Q: What does r2SCAN+D3(BJ)-ATM give for Ru2O3 (space group R-3c)?
A: The electronic density of states near the Fermi level (within about 0.2 eV) is 0.426 states/eV per atom.

Task: estimate the r2SCAN+SOC result for FeNi4 (space group Immm) (+3% biaxial strain in the (100) plane).
Answer: electronic density of states near the Fermi level (within about 0.2 eV) 0.957 states/eV per atom, maximum spin magnetic moment on a single atom 3.057 μ_B and highest atom-resolved orbital moment m$_L$ in absolute value 0.058 μ_B

Task: estimate the optB88-vdW result for SrPdZn4 (space group P-6m2).
Answer: electronic density of states near the Fermi level (within about 0.2 eV) 0.518 states/eV per atom

Task: estimate the optB86b-vdW result for GeSi$_6$C (space group P3m1).
Answer: electronic density of states near the Fermi level (within about 0.2 eV) 0.113 states/eV per atom

Q: What does DFT-LDA give for WMo$_3$ (space group Immm) (same cell size and shape as TiMo$_3$)?
A: The electronic density of states near the Fermi level (within about 0.2 eV) is 0.571 states/eV per atom and the mean Fermi speed is 7.246 10⁵ m/s.

Q: What does HSE06 hybrid DFT give for Sc$_4$Ga$_2$N (space group I4/mmm)?
A: The electronic density of states near the Fermi level (within about 0.2 eV) is 0.377 states/eV per atom.

Q: What does HSE06 hybrid DFT give for HfNb$_2$ (space group Cmcm) (same cell size and shape as TiNb$_2$)?
A: The electronic density of states near the Fermi level (within about 0.2 eV) is 0.826 states/eV per atom.

Q: What does SCAN give for HfAg$_2$In (space group F$\bar{4}$3m)?
A: The electronic density of states near the Fermi level (within about 0.2 eV) is 0.461 states/eV per atom and the mean Fermi speed is 5.189 10⁵ m/s.

Q: What does r2SCAN meta-GGA give for Rh$_3$Cd$_2$Sb (space group P$\bar{3}$m1)?
A: The electronic density of states near the Fermi level (within about 0.2 eV) is 0.619 states/eV per atom.

Task: estimate the r2SCAN+SOC result for Y2GaSi2 (space group P4/mbm) (remark: doubtful: the k-mesh, or the interpolation on it, may be too coarse).
Answer: electronic density of states near the Fermi level (within about 0.2 eV) 0.364 states/eV per atom

Task: estimate the r2SCAN meta-GGA result for MgWPt$_2$ (space group P4/mmm).
Answer: electronic density of states near the Fermi level (within about 0.2 eV) 0.483 states/eV per atom, Drude plasma energy ħω_p averaged over directions 6.001 eV, ab-plane unscreened plasma frequency 6.367 eV, Drude ħω_p (c-axis component) 5.192 eV, ρ × λ (directional average) 9.898 10⁻¹⁶ Ω m² and bulk resistivity × MFP, basal plane 9.216 10⁻¹⁶ Ω m²

Task: estimate the vdW-DF2 result for Ru$_2$RhNiAl$_4$ (space group Pmm2) (uniaxial [100] strain of -2%) (remark: doubtful: the average over energy may be far from the value at the Fermi level itself, and can even change the other way).
Answer: electronic density of states near the Fermi level (within about 0.2 eV) 0.245 states/eV per atom